DFT results

According to vdW-DF-cx, ZrRhPtIn in I-4m2 (remark: doubtful: it includes the strain energy of another functional's geometry) has an energy of formation of -0.77 eV/atom.

At the PBEsol level, InGaAlBAs4 in I-4 shows an energy of formation of -0.14 eV/atom.

According to AM05, YSc3Ag4 in P4/mmm (remark: doubtful: it includes the strain energy of another functional's geometry) has an energy of formation of -0.29 eV/atom.

At the SCAN+rVV10 level, MgCd2O3 in Cc (remark: doubtful: it includes the strain energy of another functional's geometry) shows an energy of formation of -1.78 eV/atom.

According to AM05, Ca2LuWO6 in C2/m has an energy of formation of -2.92 eV/atom.

At the TPSS level, WSn in P6/mmm shows an energy of formation of 0.37 eV/atom.

According to r²SCAN+D3(BJ)-ATM+SOC, Fr2Cs3RbH6 in Cm has an energy of formation of -0.27 eV/atom.

At the LDA level, Ga5N2As3 in Imm2 shows an energy of formation of -0.31 eV/atom.

At the HSE06 level, Ba2Zn2SiSn in P-6m2 shows an energy of formation of -0.49 eV/atom.

According to r2SCAN, TaW7 in P4/mmm has an energy of formation of -0.06 eV/atom.

According to PBEsol, Y3Zn in P4/mmm has an energy of formation of -0.16 eV/atom.

At the LDA level, GeSiO4 in Cmmm (remark: doubtful: it includes the strain energy of another functional's geometry) shows an energy of formation of -2.53 eV/atom.